DFT results

| Compound | Space group | System | Functional | Result |
|---|---|---|---|---|
| HfPt4Se9Te | P3m1 | +1.6% biaxial strain in the (0001) plane | r²SCAN+D3(BJ) | lowest optical phonon frequency at Γ (imaginary shown as negative) 17.55 1/cm |
| In2SnTeO8 | Cmmm | under an applied pressure of 2 GPa | r²SCAN | lowest optical phonon frequency at Γ (imaginary shown as negative) 86.90 1/cm |
| In4PAsSb2 | Pmm2 | +0.5% biaxial strain in the (001) plane | optPBE-vdW | lowest optical phonon frequency at Γ (imaginary shown as negative) 34.71 1/cm |
| 4H hexagonal metallic silver | - | under uniaxial strain of -2.4% in the [11-20] direction | GFN1-xTB (tight binding) | lowest optical phonon frequency at Γ (imaginary shown as negative) 42.81 1/cm |
| Be3ZnSeTe3 | Pm | +2% biaxial strain in the (100) plane | HISS+SOC | lowest optical phonon frequency at Γ (imaginary shown as negative) 61.64 1/cm |
| Hf2CrMn3 | R-3m | -0.75% uniaxial strain along [1-100] | GGA-PBEsol | lowest optical phonon frequency at Γ (imaginary shown as negative) 144.1 1/cm |
| MgHgS2 | I41/amd | - | MACE-MPA-0 (machine-learned potential) | lowest optical phonon frequency at Γ (imaginary shown as negative) 31.28 1/cm |
| MnNi7 | Fm-3m | (001) biaxial strain, ε = -2.25% | MEAM (force field) | lowest optical phonon frequency at Γ (imaginary shown as negative) 149.3 1/cm |
| tetragonal AISe | - | - | DFT-LDA | lowest optical phonon frequency at Γ (imaginary shown as negative) 28.19 1/cm |
| CsHBrI | Pm | - | r²SCAN | lowest optical phonon frequency at Γ (imaginary shown as negative) 27.06 1/cm; average high-frequency dielectric constant 2.645; mean long-wavelength refractive index 1.626 |
| Ru2AuAl3 | Cmmm | - | HSE | lowest optical phonon frequency at Γ (imaginary shown as negative) 108.9 1/cm |
| Cu2ZnSnS4 | I-42m | - | r²SCAN | lowest optical phonon frequency at Γ (imaginary shown as negative) 75.28 1/cm |